DFT results

Hg2PbTe3 (P-3m1, no. 164) by TM -> volume 29.2 Å³ per atom
YLa3Ba3O9 (R3, no. 146) by SevenNet-l3i5 (machine-learned potential) -> volume 19.6 Å³ per atom
Zn2HgSe2Te (Cm) by PET-MAD-S 1.6 (machine-learned potential) -> bulk modulus 51 GPa
BiSc5Se6Te3 (P3m1) by rev-vdW-DF2 -> volume 27.0 Å³ per atom